DFT results

According to RPBE on r²SCAN geometries, In migration by the vacancy mechanism in Ru2Al3 in I4/mmm (on Al's site, paired with a vacancy of Al) (remark: the same calculation in r2SCAN missed its lab check; an upper bound) has an activation energy of diffusion at a fixed vacancy concentration of 1.04 eV. According to DFT (r2SCAN), vacancy-assisted Re migration in Ni2Al3 in No. 164 (Ni-site substitutional–vacancy pair, vacancy also on the Ni site) (remark: this method missed its lab check) has an activation energy of diffusion at a fixed vacancy concentration of 2.28 eV. According to RPBE on r²SCAN geometries, Ge migration by the vacancy mechanism in WC in P-6m2 (on C's site, paired with a vacancy of C) (remark: the same calculation in r2SCAN missed its lab check) has an activation energy of diffusion at a fixed vacancy concentration of 3.28 eV. At the RPBE on r²SCAN geometries level, vacancy-assisted Be migration in HfN in No. 225 (Hf-site substitutional–vacancy pair, vacancy also on the Hf site) (remark: the same calculation in r2SCAN missed its lab check) shows an activation energy of diffusion at a fixed vacancy concentration of 2.88 eV. According to DFT (r2SCAN), vacancy-assisted Au migration in TiSi in No. 62 (on the Si site, paired with a V_Si, axes b < c < a) (remark: this method missed its lab check) has an activation energy of diffusion at a fixed vacancy concentration of 3.03 eV. At the DFT (r2SCAN) level, Ca migration by the vacancy mechanism in NiAl in Pm-3m (on Al's site, paired with a vacancy of Al) (remark: this method missed its lab check) shows an activation energy of diffusion at a fixed vacancy concentration of 1.74 eV. According to PBEsol on r²SCAN geometries, vacancy-assisted Pd migration in TaN in No. 189 (Ta-site substitutional–vacancy pair, vacancy also on the Ta site) (remark: the same calculation in r2SCAN missed its lab check; may not be converged with the cell's size) has an activation energy of diffusion at a fixed vacancy concentration of 3.83 eV. According to RPBE on r²SCAN geometries, Ca migration by the vacancy mechanism in HfB2 in P6/mmm (on Hf's site, paired with a vacancy of Hf) (remark: the same calculation in r2SCAN missed its lab check; may not be converged with the cell's size) has an activation energy of diffusion at a fixed vacancy concentration of 6.36 eV.